Simulation summary

At the r2SCAN+rVV10 level, BaTa<sub>16</sub>Re<sub>6</sub>Sb<sub>4</sub> in P4/mmm, tetragonal shows a calculated band gap of 0.00 eV.